Calculated properties

clean, distorted cubic TaN(100) surface, Ta atom (bonded to 5 Cl, and to N and 2 Ta of the surface) of intact adsorbed TaCl5, θ = 0.65 nm⁻²; PBEsol ΔSCF on r²SCAN+rVV10 geometries (remark: its lab check passed, but had no case like this; the thin slab distorts; the surface is metastable, as it has a lower form; the slab is probably too thin, so it may be 0.4 eV off; its calibration, in a metal, may not carry over; less sure for a transition metal in a compound); binding energy of the Ta 4f7/2 photoemission line (zero at the Fermi level, calibrated using one measured line): 23.58 eV
adsorbate-free Ta(110), surface Ta atom (bonded to 2 H and 10 Ta; level with the adsorbate-free surface's top heavy atom; one of 3 alike) beside reacted trisilylamine (split into H3NSi3 (on Ta) and 6 × H (on Ta)), θ = 0.81 nm⁻²; r²SCAN ΔSCF on r²SCAN+rVV10 geometries (remark: its lab check passed, but had no case like this; other products may be lower); binding energy of the Ta 4f7/2 photoemission line (zero at the Fermi level, calibrated using one measured line): 22.01 eV; Ta 4f7/2 relative binding energy (substrate line set to zero): 0.44 eV; initial-state component of the Ta 4f7/2 binding energy shift with respect to the substrate line: 0.49 eV; final-state contribution to the Ta 4f7/2 core-level shift relative to the substrate peak: -0.05 eV